First-principles data

Within r2SCAN + T-matrix and Boltzmann transport, Te(C) in 4H-SiC (4H polytype, quasi-cubic (k) C site, charge +2, no free-carrier scattering, averaged over directions) (remark: this method missed its lab check on dopants that give free carriers; the defect's scattering is probably a little low) is found to have a lattice thermal conductivity at 300 K (1e17 defects/cm³) of 423 W/(m K), a lattice thermal conductivity at 300 K (1e18 defects/cm³) of 390 W/(m K), a lattice thermal conductivity at 300 K (1e19 defects/cm³) of 295 W/(m K) and a lattice thermal conductivity at 300 K (1e20 defects/cm³) of 140 W/(m K).